Zn2SrBa2 (P-3m1); r²SCAN+D4; atomic volume: 37.7 Å³/atom
CaGeI4 (C2/m); r²SCAN+rVV10; mean distance between the iodine site and the 3 closest atoms: 3.065 angstrom
TiHf2Se6 (R-3), +3% equibiaxial strain in (0001), other strain components zero; rVV10; strain energy: 17.46 meV/atom; mean in-plane stress σ∥ (positive = tensile): 3.590 GPa
Mg2SrBa2P4 (C2/m); PET-OMAD-S (machine-learned potential); GH: 27.55 GPa; isotropic Young's modulus in the Voigt–Reuss–Hill (VRH) scheme: 68.53 GPa; Poisson's ratio νH in the Hill approximation: 0.244; polycrystalline longitudinal sound velocity: 4.597 km s⁻¹; polycrystalline transverse sound velocity: 2.675 km s⁻¹; elastic Debye temperature θD: 299.7 K